Computed values

* Ba4Si3O10 (I4/mmm): PBEsol volume 12.0 Å³ per atom
* Ca3CuSn2 (P4/mmm): SevenNet-l3i5 (machine-learned potential) volume 26.5 Å³ per atom